Simulation summary

crystal & space group & system & theory & remark & result & experiment \\
\hline
hexagonal BaRh3Sn2 & P6/mmm, hexagonal & -3% biaxial strain in the (11-20) plane & r2SCAN & - & a 5.986 angstrom; lattice parameter c 3.845 angstrom; volumetric mass density 9.249 g/cm^3; average nearest-neighbor distance ⟨d_NN⟩ 2.725 angstrom; shortest Ba nearest-neighbour distance 3.393 angstrom; d_max from Ba to its first coordination shell 3.845 angstrom & - \\
monoclinic Ba5Cd & C2/m, monoclinic & - & r2SCAN & - & mean distance between the cadmium site and the 8 closest atoms 3.649 angstrom & - \\
TiSn3Se8 & - & 2D sheet, +1.5% uniaxial strain in its plane, at right angles to a shortest lattice vector, other dimensions held & HSE06 & - & IP 6.3 eV & - \\
orthorhombic SnSiN2 & Ima2, orthorhombic & at 5 GPa & PBEsol & - & conduction-band effective mass 0.30 m_e & - \\
NaBrF6 & R-3m & - & AM05 & - & lowest optical phonon frequency at Γ (imaginary shown as negative) -46.88 1/cm & - \\
trigonal NbIr2Cu3Al2 & P3m1, trigonal & - & LDA & - & DOS within ~0.2 eV of E_F 0.516 states/eV per atom & - \\
MgGa2SnO6 & R3 & - & LDA & - & computed direct gap E_g,dir 2.678 eV & - \\
cubic MoFe4Au & F-43m, cubic & -1% biaxial strain in the (001) plane & r2SCAN & doubtful & total magnetic moment per atom 1.3 μ_B/atom & - \\
orthorhombic BaPbHf2O6 & Pmm2, orthorhombic & +4.5% shear strain between [001] and [010] & r2SCAN & - & computed E_gap 4.1 eV & - \\
scheelite-type ScVO4 & - & +0.5% biaxial strain in the (001) plane & HSE06 & - & a 4.873 angstrom; lattice parameter c 10.60 angstrom; volumetric mass density 4.219 g/cm^3; average nearest-neighbor distance ⟨d_NN⟩ 1.801 angstrom; shortest V nearest-neighbour distance 1.719 angstrom; d_max from V to its first coordination shell 1.719 angstrom & unstrained ScVO4 (I41/amd): density 3600 kg/m³, or 3.6 g/cm³ \\
tetragonal SnGe3Pb6 & I-4m2, tetragonal & -1.5% biaxial strain in the (001) plane & v2-sregTM & - & DOS within ~0.2 eV of E_F 0.185 states/eV per atom & - \\
triclinic Li2BeSiTe4 & P1, triclinic & +3% biaxial strain in the (001) plane & sX-LDA & - & computed E_gap 0.9 eV & - \\
tetragonal Fe5GaSn2 & I4/mmm, tetragonal & - & LDA & doubtful: it relaxed to a cell whose proportions differ from the given one's by over 8% & orbital moment m_orb of the most strongly magnetic element 0.014 μB; polycrystalline Poisson's ratio ν (Hill average) 0.292; polycrystalline longitudinal sound velocity 5.978 km/s; aggregate shear-wave velocity V_S 3.238 km/s; Debye characteristic temperature from elastic data 464.3 K & - \\
trigonal BaSrZn6In & P3m1, trigonal & - & PET-OMat-S (machine-learned potential) & - & volume per atom 23 Å3/atom & - \\
Sc3CoPt2 & P4/mmm & at 12 GPa & PBEsol & - & a 3.151 angstrom; lattice parameter c 9.260 angstrom; volumetric mass density 10.54 g/cm^3; average nearest-neighbor distance ⟨d_NN⟩ 2.694 angstrom; shortest Co nearest-neighbour distance 2.652 angstrom; d_max from Co to its first coordination shell 2.652 angstrom & - \\
TlSnSbBr6 & P312 & - & r2SCAN & doubtful & conduction-band effective mass 0.58 m_e & - \\
tetragonal RuCu3Al5 & I-4m2, tetragonal & +2.4% uniaxial strain along [100], other dimensions held & r2SCAN & - & average nearest-neighbor distance ⟨d_NN⟩ 2.440 angstrom; shortest Al nearest-neighbour distance 2.415 angstrom; d_max from Al to its first coordination shell 3.051 angstrom & - \\
monoclinic Mg2Ta2O7 & C2/m, monoclinic & -1.5% uniaxial strain along [100], other dimensions held & PBEsol & - & photon energy at which the absorption coefficient reaches 10 μm⁻¹ 4.517 eV; spectral reflectance at 589 nm 11.93 %; real part of the complex refractive index at 589 nm 2.055; extinction coefficient at 589 nm 0.000; real part of the complex refractive index at 193 nm 2.442; extinction coefficient at 193 nm 0.694 & - \\
tetragonal Au5Zn3 & P4/mmm, tetragonal & at 5 GPa & PBEsol & - & DOS within ~0.2 eV of E_F 0.235 states/eV per atom & - \\
monoclinic C4H14Br2CoN2O6 & P21/c, monoclinic & - & PBEsol & - & volumetric mass density 2.162 g/cm^3; average nearest-neighbor distance ⟨d_NN⟩ 1.184 angstrom; a 9.675 angstrom; lattice parameter b 6.962 angstrom; lattice parameter c 11.18 angstrom; lattice parameter β (conventional cell) 124.3 degrees & - \\
double perovskite Ca3WO6 & - & +1.5% biaxial strain in the (100) plane, other dimensions held & r2SCAN & - & conduction-band effective mass 1.18 m_e & - \\
tetragonal Ir3RuCu2 & P4mm, tetragonal & - & r2SCAN & - & volumetric mass density 16.74 g/cm^3; average nearest-neighbor distance ⟨d_NN⟩ 2.597 angstrom; a 2.709 angstrom; lattice parameter c 10.88 angstrom; mean distance between the ruthenium site and the 12 closest atoms 2.696 angstrom & - \\
Mg2Zn4Se5Te & Cm & +2% biaxial strain in the (100) plane, other dimensions held & M11 & - & computed E_gap 6.8 eV & - \\
Ta2Ni3 & P4/nmm & -0.5% biaxial strain in the (001) plane & EAM (force field) & doubtful: it relaxed to a cell whose proportions differ from the given one's by over 8% & volume per atom 13 Å3/atom & - \\